Simulation summary

spinel MgLu2Se4; G0W0@r2SCAN (with r2SCAN's spin-orbit coupling added); calculated smallest direct gap from G0W0 with spin-orbit coupling 2.92 eV; calculated minimum direct gap minus fundamental gap from G0W0 with spin-orbit coupling 0.00 eV